First-principles data

r2SCAN+U gives langbeinite-type Cs2Ni2Mo3O12 (temperature: 300) (remark: without scattering by spins) a maximum directional κL at 300 K from the r2SCAN+U phonon Boltzmann transport equation of 0.89 W/(m·K), an orientation-averaged κph at 300 K with all elements monoisotopic (Boltzmann transport, r2SCAN with a Hubbard U correction) of 0.89 W/(m·K), an a-axis lattice thermal conductivity κ_lat at 300 K (r2SCAN+U, phonon BTE) of 0.89 W/(m·K), a lattice thermal conductivity along the b axis at 300 K (BTE, r2SCAN+U) of 0.89 W/(m·K) and a c-axis lattice thermal conductivity at 300 K from the Boltzmann transport equation with r2SCAN+U of 0.89 W/(m·K).
r2SCAN+U predicts that Ni5O8 (space group No. 10) (temperature: 300) (remark: without scattering by spins) has a maximum directional κL at 300 K from the r2SCAN+U phonon Boltzmann transport equation of 55.87 W/(m·K), an orientation-averaged κph at 300 K with all elements monoisotopic (Boltzmann transport, r2SCAN with a Hubbard U correction) of 28.61 W/(m·K), an a-axis lattice thermal conductivity κ_lat at 300 K (r2SCAN+U, phonon BTE) of 16.18 W/(m·K), a lattice thermal conductivity along the b axis at 300 K (BTE, r2SCAN+U) of 55.87 W/(m·K) and a c-axis lattice thermal conductivity at 300 K from the Boltzmann transport equation with r2SCAN+U of 8.38 W/(m·K).